Calculated properties

At the HSE06 (partly with r2SCAN force constants) + T-matrix and Boltzmann transport level, substitutional Al on the C site in 4H-silicon carbide (4H polytype, hexagonal (h) C site, charge +4, 1 unpaired electron, Al relaxed off the site, like an interstitial beside a vacancy, no free-carrier scattering, 1e20 defects/cm³, 300 K, relaxation-time approximation) (remark: the same calculation in r2SCAN missed its lab check on dopants that give free carriers; the defect's scattering is probably a little low; leaves out scattering by the defect's spin or reorientation; rough, as its electronic state depends on the k-points) shows a phonon frequency (below which 50% of the heat is carried) of 2.1 THz and a phonon mean free path (below which 50% of the heat is carried) of 1300 nm.
According to r2SCAN + T-matrix and Boltzmann transport, interstitial Al in zinc-blende GaP [F-43m] (charge +1, no free-carrier scattering, 1e20 defects/cm³, 300 K, relaxation-time approximation) (remark: this method missed its lab check on dopants that give free carriers; the defect's scattering is probably a little low; may not be converged in the phonon mesh) has a phonon frequency (below which 50% of the heat is carried) of 1.2 THz and a phonon mean free path (below which 50% of the heat is carried) of 800 nm.
At the r2SCAN + T-matrix and Boltzmann transport level, substitutional Pd on the Ga site in monoclinic gallium(III) oxide (octahedral Ga site, charge +1, no free-carrier scattering, 1e20 defects/cm³, 300 K, relaxation-time approximation) (remark: this method missed its lab check on dopants that give free carriers; the defect's scattering is probably a little low) shows a phonon frequency (below which 50% of the heat is carried) of 2.2 THz and a phonon mean free path (below which 50% of the heat is carried) of 83 nm.
At the PBEsol (partly with r2SCAN force constants) + T-matrix and Boltzmann transport level, substitutional Mg on the Zn site in zinc telluride [F4̄3m] (neutral, 1e20 defects/cm³, 300 K, relaxation-time approximation) (remark: the same calculation in r2SCAN missed its lab check; the change in the bonds probably reaches beyond the atoms calculated) shows a phonon frequency (below which 50% of the heat is carried) of 0.90 THz and a phonon mean free path (below which 50% of the heat is carried) of 490 nm.
At the r2SCAN + T-matrix and Boltzmann transport level, Ta on Al's site in α-Al2O3 [R-3c] (neutral, 2 unpaired electrons, 1e20 defects/cm³, 300 K, relaxation-time approximation) (remark: this method missed its lab check; leaves out scattering by the defect's spin or reorientation; may not be converged in the phonon mesh) shows a phonon frequency (below which 50% of the heat is carried) of 5.5 THz and a phonon mean free path (below which 50% of the heat is carried) of 23 nm.
At the r2SCAN + T-matrix and Boltzmann transport level, substitutional Hf on the Ga site in cubic gallium arsenide (neutral, 1 unpaired electron, 1e20 defects/cm³, 300 K, relaxation-time approximation) (remark: this method missed its lab check; leaves out scattering by the defect's spin or reorientation; the force constants are rough; sensitive to a small gap between the defect's levels) shows a phonon frequency (below which 50% of the heat is carried) of 1.9 THz and a phonon mean free path (below which 50% of the heat is carried) of 90 nm.
According to r2SCAN + T-matrix and Boltzmann transport, substitutional O on the Ge site in zinc-blende GeSi (ordered model, charge -1, 1 unpaired electron, O relaxed off the site, like an interstitial beside a vacancy, no free-carrier scattering, 1e20 defects/cm³, 300 K, relaxation-time approximation) (remark: this method missed its lab check on dopants that give free carriers; leaves out scattering by the defect's spin or reorientation; the real, disordered material conducts heat much less well) has a phonon frequency (below which 50% of the heat is carried) of 1.2 THz and a phonon mean free path (below which 50% of the heat is carried) of 820 nm.
According to HSE06 (partly with r2SCAN force constants) + T-matrix and Boltzmann transport, an interstitial Zn atom in zinc-blende indium arsenide [F4̄3m] (charge +2, no free-carrier scattering, 1e20 defects/cm³, 300 K, relaxation-time approximation) (remark: the same calculation in r2SCAN missed its lab check on dopants that give free carriers; the defect's scattering is probably a little low) has a phonon frequency (below which 50% of the heat is carried) of 0.93 THz and a phonon mean free path (below which 50% of the heat is carried) of 510 nm.